First-principles data

[DFT-PBEsol] Ti2Co8NiGa (P3m1): formation energy from the elements = -0.16 eV per atom
[DFT-PBEsol] RbMgCrCl6 (rubidium magnesium chromium chloride) (P312) (remark: doubtful: two programs disagree under PBEsol): reciprocal of the direction-averaged inverse hole effective mass = 6.035 m0
[MACE-MPA-0 (machine-learned potential)] Cr5Te6Se2 (C2/m): VRH shear modulus G = 23.79 GPa, polycrystalline Young's modulus (Hill) = 59.15 GPa, Poisson's ratio (Hill) = 0.243, aggregate compressional wave velocity VP = 3.409 km/s, aggregate shear-wave velocity VS = 1.986 km/s, Debye temperature derived from elastic moduli = 224.1 K
[WC] zirconium monotelluride (Fm-3m) (remark: doubtful: it includes the strain energy of another functional's geometry): formation energy from the elements = -0.55 eV per atom
[DFT-r2SCAN] Ni3AgCu2Al2 (Pmmm), on the lattice of Pt3AgCu2Al2: DOS near EF (about ±0.2 eV) = 0.469 states/eV per atom, VRH shear modulus G = 37.10 GPa, polycrystalline Young's modulus (Hill) = 95.48 GPa, Poisson's ratio (Hill) = 0.287, aggregate compressional wave velocity VP = 4.252 km/s, aggregate shear-wave velocity VS = 2.324 km/s
[r2SCAN-L] W4MoNbCN5 (Pm) (remark: doubtful: it includes the strain energy of another functional's geometry): formation energy from the elements = -0.43 eV per atom
[DFT-r2SCAN] ordered Ta0.25Nb0.75B (Pm-3m), +1.6% strain applied along the [110] axis: calculated Eg = 0.00 eV
[r2SCAN50] MnBaNa2P2O8 (P-3m1): net magnetic moment μ = 0.36 μB/atom
[DFT-r2SCAN] InGaPSb (P2221): VRH shear modulus G = 33.10 GPa, polycrystalline Young's modulus (Hill) = 83.67 GPa, Poisson's ratio (Hill) = 0.264, Vickers hardness (empirical model) = 4.999 GPa, aggregate compressional wave velocity VP = 4.474 km/s, aggregate shear-wave velocity VS = 2.535 km/s
[TM] AgZnBi (C2/m), +2.4% biaxial strain in the (010) plane: calculated Eg = 0.00 eV
[optB86b-vdW] Nb2Co3Al (P4/mmm), +3% biaxial strain in the (110) plane: DOS near EF (about ±0.2 eV) = 0.900 states/eV per atom
[mBEEF] Hf8FeCoZn2 intermetallic (I4/mmm): net magnetic moment μ = 0.13 μB/atom